Computed values

Calculations on tetragonal ZrSb2 (zirconium diantimonide) (space group I4/mcm) with MACE-MPA-0 (machine-learned potential) yield a formation energy per atom of -0.51 eV atom⁻¹.
Calculations on orthorhombic TiMoN2 (space group Pnnm) with PBEsol yield a formation energy per atom of -1.17 eV atom⁻¹.